Computed values

With PBE0-D3(BJ)/SMD//B3LYP-D4 with no outer waters, we obtain for the aqueous equilibrium [FeI(H2O)5]²⁺ + I⁻ ⇌ [FeI2(H2O)4]⁺ + H2O (remark: the same calculation in ωB97M-V/SMD missed its lab check; the method's mean absolute error on like measurements is 10.0 log units) a log K for binding at 25 °C of 7.2.
Calculations on the ligand substitution [Ir(H2O)6]³⁺ + SO4²⁻ → [Ir(SO4)(H2O)5]⁺ + H2O in water (ligand, in any protonation state: sulfate) with r²SCAN-D4/SMD//B3LYP-D4 with no outer waters (remark: the same calculation in ωB97M-V/SMD missed its lab check; the method's mean absolute error on like measurements is 10.1 log units) yield a log K for binding at 25 °C of 21.7.
With LC-ωPBE-D3(BJ)/SMD//B3LYP-D4 with no outer waters, we obtain for the aqueous equilibrium [Co(C5H7O2)(H2O)4]⁺ + C5H7O2⁻ ⇌ [Co(C5H7O2)2(H2O)2] + 2 H2O (ligand, in any protonation state: acetylacetonate) (remark: the same calculation in ωB97M-V/SMD missed its lab check; the method's mean absolute error on like measurements is 10.4 log units) a log K for binding at 25 °C of 13.0.
With ωB97M-V/SMD//B3LYP-D4 with 12 explicit outer waters plus a DLPNO-CCSD(T) correction found without them, we obtain for the aqueous equilibrium [Rh(H2O)6]³⁺ + C3H3N2⁻ ⇌ [Rh(C3H4N2)(OH)(H2O)4]²⁺ + H2O (ligand, in any protonation state: pyrazole) (remark: the same calculation in ωB97M-V/SMD missed its lab check; the method's mean absolute error on like measurements is 2.3 log units) a log K for binding at 25 °C of 21.8.
Calculations on the aqueous equilibrium [Pt(NO3)(H2O)3]⁺ + NO3⁻ ⇌ [Pt(NO3)2(H2O)2] + H2O (ligand, in any protonation state: nitrate) with PBE0-D3(BJ)/SMD//B3LYP-D4 with no outer waters (remark: the same calculation in ωB97M-V/SMD missed its lab check; the method's mean absolute error on like measurements is 10.0 log units) yield a log K for binding at 25 °C of 3.4.
With ωB97M-V/C-PCM//B3LYP-D4 with no outer waters, we obtain for the aqueous equilibrium [Ba(H2O)9]²⁺ + C2H6O7P2²⁻ ⇌ [Ba(C2H6O7P2)(H2O)7] + 2 H2O (ligand, in any protonation state: 1-hydroxyethane-1,1-diphosphonate) (remark: the same calculation in ωB97M-V/SMD missed its lab check) a log K for binding at 25 °C of 12.2.
With PBE0-D3(BJ)/SMD//B3LYP-D4 with 12 explicit outer waters, we obtain for the aqueous equilibrium [Bi(C2H3O2)(H2O)6]²⁺ + C2H3O2⁻ ⇌ [Bi(C2H3O2)2(H2O)5]⁺ + H2O (ligand, in any protonation state: acetate) (remark: the same calculation in ωB97M-V/SMD missed its lab check; the method's mean absolute error on like measurements is 3.3 log units; a structure keeps a stray imaginary mode) a log K for binding at 25 °C of 4.0.
Calculations on the reaction [Au(C2H3N3)(H2O)3]³⁺ + C2H3N3 ⇌ [Au(C2H3N3)2(H2O)2]³⁺ + H2O in aqueous solution (ligand, in any protonation state: 1,2,4-triazole) with r²SCAN-D4/SMD//B3LYP-D4 with 12 explicit outer waters (remark: the same calculation in ωB97M-V/SMD missed its lab check; the method's mean absolute error on like measurements is 2.9 log units) yield a log K for binding at 25 °C of 7.9.
Calculations on complex formation in water (C2H3O2⁻ + [Ce(C2H4O2)(OH)(H2O)7]³⁺ ⇌ [Ce(C2H3O2)2(H2O)6]²⁺ + 2 H2O) (ligand, in any protonation state: acetate) with r²SCAN-D4/SMD//B3LYP-D4 with 12 explicit outer waters (remark: the same calculation in ωB97M-V/SMD missed its lab check; the method's mean absolute error on like measurements is 2.9 log units) yield a log K for binding at 25 °C of 6.5.
With ωB97M-V/SMD//B3LYP-D4 with 12 explicit outer waters, we obtain for the aqueous equilibrium [Hg(C2O4)(H2O)3] + C2O4²⁻ ⇌ [Hg(C2O4)2(H2O)3]²⁻ (ligand, in any protonation state: oxalate) (remark: this method missed its lab check; the method's mean absolute error on like measurements is 2.5 log units) a log K for binding at 25 °C of 2.4 and a standard Gibbs energy of reaction (Δ_rG°) at 25 °C of -13.6 kJ/mol.
With ωB97M-V/C-PCM//B3LYP-D4 with no outer waters, we obtain for [Pd(H2O)4]²⁺ + C10H12N2O8⁴⁻ ⇌ [Pd(C10H12N2O8)]²⁻ + 4 H2O (aq) (ligand, in any protonation state: ethylenediaminetetraacetate) (remark: the same calculation in ωB97M-V/SMD missed its lab check) a log K for binding at 25 °C of 69.7.
Calculations on the formation of [Pt(NH2OH)2(H2O)2]²⁺ from [Pt(NH2OH)(H2O)3]²⁺ and NH2OH in aqueous solution with release of H2O (ligand, in any protonation state: hydroxylamine) with LC-ωPBE-D3(BJ)/SMD//B3LYP-D4 with no outer waters (remark: the same calculation in ωB97M-V/SMD missed its lab check; the method's mean absolute error on like measurements is 10.4 log units) yield a log K for binding at 25 °C of 12.8.
Calculations on the aqueous complexation of the [Fe(C2H4NO2)(H2O)4]⁺ cation by the C2H4NO2⁻ anion to produce [Fe(C2H4NO2)2(H2O)2] + 2 H2O (ligand, in any protonation state: glycinate) with PBE0-D3(BJ)/SMD//B3LYP-D4 with 12 explicit outer waters (remark: the same calculation in ωB97M-V/SMD missed its lab check; the method's mean absolute error on like measurements is 3.3 log units; a structure keeps a stray imaginary mode) yield a log K for binding at 25 °C of 7.8.
Calculations on the ligand substitution [Rh(H2O)6]³⁺ + SO4²⁻ → [Rh(SO4)(H2O)5]⁺ + H2O in water (ligand, in any protonation state: sulfate) with LC-ωPBE-D3(BJ)/SMD//B3LYP-D4 with no outer waters (remark: the same calculation in ωB97M-V/SMD missed its lab check; the method's mean absolute error on like measurements is 10.4 log units) yield a log K for binding at 25 °C of 20.2.
Calculations on the ligand-exchange reaction [Cu(H2O)4]⁺ + C6H18N4 → [Cu(C6H18N4)]⁺ + 4 H2O in aqueous solution (ligand, in any protonation state: triethylenetetramine) with LC-ωPBE-D3(BJ)/SMD//B3LYP-D4 with no outer waters (remark: the same calculation in ωB97M-V/SMD missed its lab check; the method's mean absolute error on like measurements is 10.4 log units) yield a log K for binding at 25 °C of 27.6.
With LC-ωPBE-D3(BJ)/SMD//B3LYP-D4 with no outer waters, we obtain for the association of the [Co(H2O)6]²⁺ and C6H6NO6³⁻ ions in water to form [Co(C6H6NO6)(H2O)2]⁻ with loss of 4 H2O (ligand, in any protonation state: nitrilotriacetate) (remark: the same calculation in ωB97M-V/SMD missed its lab check; the method's mean absolute error on like measurements is 10.4 log units) a log K for binding at 25 °C of 33.6.
With ωB97M-V/SMD//B3LYP-D4 with no outer waters, we obtain for the aqueous equilibrium [Fe(H2O)6]³⁺ + C7H6N2 ⇌ [Fe(C7H6N2)(H2O)5]³⁺ + H2O (ligand, in any protonation state: benzimidazole) (remark: this method missed its lab check; the method's mean absolute error on like measurements is 9.3 log units) a log K for binding at 25 °C of 4.7 and a standard Gibbs energy of reaction (Δ_rG°) at 25 °C of -26.9 kJ/mol.
Calculations on the complex formation equilibrium [Ce(H2O)8]³⁺ + C4H5NO4²⁻ ⇄ [Ce(C4H5NO4)(H2O)6]⁺ + 2 H2O in aqueous medium (ligand, in any protonation state: L-aspartate) with PBE0-D3(BJ)/SMD//B3LYP-D4 with 12 explicit outer waters (remark: the same calculation in ωB97M-V/SMD missed its lab check; the method's mean absolute error on like measurements is 3.3 log units) yield a log K for binding at 25 °C of 9.6.
Calculations on the reaction [V(H2O)6]³⁺ + H2PO4⁻ ⇌ [V(H2PO4)(H2O)5]²⁺ + H2O in aqueous solution (ligand, in any protonation state: phosphate) with r²SCAN-D4/SMD//B3LYP-D4 with no outer waters (remark: the same calculation in ωB97M-V/SMD missed its lab check; the method's mean absolute error on like measurements is 10.1 log units) yield a log K for binding at 25 °C of 12.2.
With ωB97M-V/SMD//B3LYP-D4 with 12 explicit outer waters, we obtain for the binding of C2H8N2 to [Fe(C2H8N2)2(H2O)2]³⁺ in water to give [Fe(C2H8N2)3]³⁺ and 2 H2O (ligand, in any protonation state: ethylenediamine) (remark: this method missed its lab check; the method's mean absolute error on like measurements is 2.5 log units; a structure keeps a stray imaginary mode) a log K for binding at 25 °C of 12.6 and a standard Gibbs energy of reaction (Δ_rG°) at 25 °C of -71.9 kJ/mol.
Calculations on the reaction of the [Cr(C3H2O4)(H2O)4]⁺ cation with the C3H2O4²⁻ dianion in water to produce [Cr(C3H2O4)2(H2O)2]⁻ plus 2 H2O (ligand, in any protonation state: malonate) with r²SCAN-D4/SMD//B3LYP-D4 with no outer waters (remark: the same calculation in ωB97M-V/SMD missed its lab check; the method's mean absolute error on like measurements is 10.1 log units) yield a log K for binding at 25 °C of 21.1.
With ωB97M-V/SMD//B3LYP-D4 with no outer waters, we obtain for the ligand substitution [V(H2O)6]³⁺ + SO4²⁻ → [V(SO4)(H2O)5]⁺ + H2O in water (ligand, in any protonation state: sulfate) (remark: this method missed its lab check; the method's mean absolute error on like measurements is 9.3 log units) a log K for binding at 25 °C of 18.4 and a standard Gibbs energy of reaction (Δ_rG°) at 25 °C of -105.2 kJ/mol.
Calculations on the reaction [Rh(NH3)3(H2O)3]³⁺ + NH3 ⇌ [Rh(NH3)4(H2O)2]³⁺ + H2O in aqueous solution with ωB97M-V/C-PCM//B3LYP-D4 with no outer waters (remark: the same calculation in ωB97M-V/SMD missed its lab check) yield a log K for binding at 25 °C of 12.0.
With PBE0-D3(BJ)/SMD//B3LYP-D4 with 12 explicit outer waters, we obtain for [Ba(H2O)9]²⁺ + C10H12N2O8⁴⁻ ⇌ [Ba(C10H12N2O8)(H2O)2]²⁻ + 7 H2O (aq) (ligand, in any protonation state: ethylenediaminetetraacetate) (remark: the same calculation in ωB97M-V/SMD missed its lab check; the method's mean absolute error on like measurements is 3.3 log units) a log K for binding at 25 °C of 20.8.